Computed values

Pd3Cu [I4/mmm], neutral Cu vacancy, 32-atom cell; r²SCAN (remark: doubtful); density of electronic states g(E) within roughly 0.4 eV on either side of the Fermi level: 1.018 states/eV per atom
orthorhombic calcium titanium trioxide(001) surface [Pnma, orthorhombic], 10.7 Å slab; GGA-PBEsol; EA: 3.4 eV
Bi₂Sb₄Te₉ [C2/m, monoclinic], 2D form, 1-layer slab; PBE+D3(BJ); E_form: -0.1 eV/atom
Pt₂GeSi(100) surface [Pmn2₁, orthorhombic], 3.6 Å slab; PET-OMat-S (machine-learned potential); γ_surf: 0.8 J m⁻²